First-principles data

Within r2SCAN, for one domain at 0 K, CdCu2S4Si [I-42m] is found to have a magnitude of the longitudinal piezoelectric coefficient d33 along c of 0.0 pC/N. BaO2Zn [P3121] was studied in r2SCAN+rVV10, for one domain at 0 K, where its magnitude of the longitudinal piezoelectric coefficient d33 along c equals 0.0 pC/N. Within r2SCAN, for one domain at 0 K, Mg2GaSbN4 [Pmn21] is found to have a magnitude of the longitudinal piezoelectric coefficient d33 along c of 7.0 pC/N. Cd5OS4 [I-4] was studied in r2SCAN+rVV10, for one domain at 0 K, where its magnitude of the longitudinal piezoelectric coefficient d33 along c equals 0.0 pC/N. Within r2SCAN+rVV10, for one domain at 0 K, AlGaO3 [Pna21] is found to have a magnitude of the longitudinal piezoelectric coefficient d33 along c of 2.5 pC/N. Within r2SCAN, for one domain at 0 K, GdInO3 [P63cm] is found to have a magnitude of the longitudinal piezoelectric coefficient d33 along c of 0.3 pC/N. Within r2SCAN, for one domain at 0 K, GeSe4Zn2 [I-4] is found to have a magnitude of the longitudinal piezoelectric coefficient d33 along c of 0.0 pC/N. AlNd3O6 [Cmc21] was studied in r2SCAN, for one domain at 0 K, where its magnitude of the longitudinal piezoelectric coefficient d33 along c equals 0.8 pC/N.